DFT (r2SCAN) gives HfRh5Ga4 (space group P4/mmm) a reflectance (450 nm) of 48 %, a reflectance (550 nm) of 49 %, a reflectance (633 nm) of 50 % and a reflectance (650 nm) of 51 %. r²SCAN+rVV10 gives Ga₂SnGeS₆ (space group Fdd2) a mean Bader charge (Ga) of 1.30 e, a mean Bader charge (Sn) of 1.14 e, a mean Bader charge (Ge) of 1.38 e and a mean Bader charge (S) of -0.85 e. r²SCAN + spin-orbit coupling gives copper diphosphide (space group P2₁/c) a valence spin splitting of 0.00 meV, a valence spin splitting coefficient α of 0.00 eV Å, a conduction spin splitting of 0.00 meV and a conduction spin splitting coefficient α of 0.00 eV Å. DFT (r2SCAN) predicts that Zr₂ZnAs (space group Amm2) has a states at the Fermi level per eV per atom of its element (Zr 4d) of 0.96, a states at the Fermi level per eV per atom of its element (Zn 3d) of 0.031, a states at the Fermi level per eV per atom of its element (As 4s) of 0.006 and a states at the Fermi level per eV per atom of its element (As 4p) of 0.049. DFT (r2SCAN) predicts that BaCu2(AsO4)2 (space group P21/c) has an electron mass (at 18° from a) of 10 m_e, an electron mass (along b) of 11 m_e and an electron mass (at 18° from the normal to the ab plane) of 14 m_e. DFT (r2SCAN) gives CoNiAs (space group P4/nmm) a net moment of 0.00 μB per atom. DFT (r2SCAN) gives MgRh₃Zn₄ (space group P4/mmm) a nearest neighbours (Rh–Zn) of 2.56 Å and a nearest neighbours (Mg–Zn) of 2.68 Å. DFT (r2SCAN) predicts that LiAu₃Sn₄ (space group P6₃mc) has a unscreened plasma energy of free electrons of 4.61 eV, a least unscreened plasma energy over polarisations of 3.48 eV, a lowest plasmon of 12.66 eV, a plasmonic quality −ε1/ε2 at 633 nm of 0.52, a sunlight absorbed by an opaque piece of 28 % and a daylight through a 10 nm film of 15 %. DFT (r2SCAN) predicts that Sc₂Fe₉Al₈ (space group R3̄m) has an electrons per atom (filled shells, Sc 3d) of 1.9, a band centre from the Fermi level (filled shells, Sc 3d) of -1.83 eV, an electrons per atom (filled shells, Fe 3d) of 6.8, a band centre from the Fermi level (filled shells, Fe 3d) of -2.33 eV, an electrons per atom (filled shells, Al 3p) of 2.4 and a band centre from the Fermi level (filled shells, Al 3p) of -3.36 eV. DFT (r2SCAN) gives Ca₃Ag₂In₇ (space group R3̄m) a nearest neighbours (Ag–In) of 2.84 Å, a nearest neighbours (In–In) of 2.97 Å, a nearest neighbours (Ca–Ag) of 3.51 Å and a nearest neighbours (Ca–In) of 3.51 Å. r²SCAN+rVV10 gives SrAl (space group R3̄m) a permittivity at 633 nm (ε1) of -3.8 and a permittivity at 633 nm (ε2) of 15. DFT (r2SCAN) predicts that FeSiB (space group C2/m) has an energy of formation of -0.17 eV per atom.